Q: What does r2SCAN+rVV10 give for RbYHgBr6 [P-31c]?
A: The 4p orbital population per Rb atom (occupied states) is 6.0, the DOS-weighted average of E − E_VBM over occupied Rb 4p states is -9.06 eV, the 4d orbital population per Y atom (occupied states) is 1.6, the 5d orbital population per Hg atom (occupied states) is 10, the DOS-weighted average of E − E_VBM over occupied Hg 5d states is -5.29 eV and the 4p orbital population per Br atom (occupied states) is 5.5.

Q: What does r²SCAN give for GeOsS [Pmn21]?
A: The 4s orbital population per Ge atom (occupied states) is 1.5, the DOS-weighted average of E − E_VBM over occupied Ge 4s states is -8.35 eV, the 4p orbital population per Ge atom (occupied states) is 2.5, the DOS-weighted average of E − E_VBM over occupied Ge 4p states is -3.62 eV, the 5d orbital population per Os atom (occupied states) is 7.0 and the DOS-weighted average of E − E_VBM over occupied Os 5d states is -2.56 eV.

Q: What does r2SCAN+rVV10 give for EuOI (europium oxyiodide) [P4/nmm]?
A: The 5d orbital population per Eu atom (occupied states) is 1.4, the barycentre of the filled part of the Eu 5d band referenced to the Fermi energy is -2.91 eV, the 4f orbital population per Eu atom (occupied states) is 6.3, the barycentre of the filled part of the Eu 4f band referenced to the Fermi energy is -1.14 eV, the 2p orbital population per O atom (occupied states) is 4.8 and the barycentre of the filled part of the O 2p band referenced to the Fermi energy is -2.63 eV.

Q: What does r²SCAN give for RbCdPO4 [P21/m]?
A: The 2p orbital population per O atom (occupied states) is 5.1 and the DOS-weighted average of E − E_VBM over occupied O 2p states is -2.37 eV.

Task: estimate the r2SCAN+U result for Ca2Mn2O5 [Cm].
Answer: 3d orbital population per Mn atom (occupied states) 5.0, barycentre of the filled part of the Mn 3d band referenced to the Fermi energy -4.23 eV, 2p orbital population per O atom (occupied states) 5.2 and barycentre of the filled part of the O 2p band referenced to the Fermi energy -3.86 eV

Q: What does r²SCAN give for HfPd7P2 [I4/mmm]?
A: The 5d orbital population per Hf atom (occupied states) is 2.7, the barycentre of the filled part of the Hf 5d band referenced to the Fermi energy is -3.73 eV, the 4d orbital population per Pd atom (occupied states) is 9.2, the barycentre of the filled part of the Pd 4d band referenced to the Fermi energy is -3.82 eV, the 3p orbital population per P atom (occupied states) is 3.6 and the barycentre of the filled part of the P 3p band referenced to the Fermi energy is -5.37 eV.

Q: What does r²SCAN give for V2Pd9Cu [P4/mmm]?
A: The 3d orbital population per V atom (occupied states) is 3.7, the barycentre of the filled part of the V 3d band referenced to the Fermi energy is -2.05 eV, the 4d orbital population per Pd atom (occupied states) is 9.3, the barycentre of the filled part of the Pd 4d band referenced to the Fermi energy is -2.98 eV, the 3d orbital population per Cu atom (occupied states) is 9.8 and the barycentre of the filled part of the Cu 3d band referenced to the Fermi energy is -2.00 eV.

Task: estimate the r²SCAN result for Gd3PuB24 [P4/mmm].
Answer: 5d orbital population per Gd atom (occupied states) 1.6, barycentre of the filled part of the Gd 5d band referenced to the Fermi energy -4.82 eV, 4f orbital population per Gd atom (occupied states) 7.1, barycentre of the filled part of the Gd 4f band referenced to the Fermi energy -6.35 eV, 6d orbital population per Pu atom (occupied states) 1.6 and barycentre of the filled part of the Pu 6d band referenced to the Fermi energy -5.74 eV

Q: What does r2SCAN+rVV10 give for YInTe2 [Amm2]?
A: The 4d orbital population per Y atom (occupied states) is 2.0, the 5s orbital population per In atom (occupied states) is 1.4, the DOS-weighted average of E − E_VBM over occupied In 5s states is -5.27 eV, the 5p orbital population per In atom (occupied states) is 1.7, the 5s orbital population per Te atom (occupied states) is 1.7 and the DOS-weighted average of E − E_VBM over occupied Te 5s states is -11.89 eV.

Q: What does r²SCAN give for CaAg2TeS4 [Imma]?
A: The 4d orbital population per Ag atom (occupied states) is 9.8, the barycentre of the filled part of the Ag 4d band referenced to the Fermi energy is -3.35 eV, the 5s orbital population per Te atom (occupied states) is 1.9, the barycentre of the filled part of the Te 5s band referenced to the Fermi energy is -11.88 eV, the 5p orbital population per Te atom (occupied states) is 3.1 and the 3p orbital population per S atom (occupied states) is 4.9.

Task: estimate the r2SCAN+rVV10 result for K8BaTe6 [I-42m].
Answer: 5p orbital population per Te atom (occupied states) 5.2 and barycentre of the filled part of the Te 5p band referenced to the Fermi energy -0.91 eV

Q: What does r²SCAN give for Tl2CaP4O12 [I-4]?
A: The 2p orbital population per O atom (occupied states) is 5.0 and the DOS-weighted average of E − E_VBM over occupied O 2p states is -3.23 eV.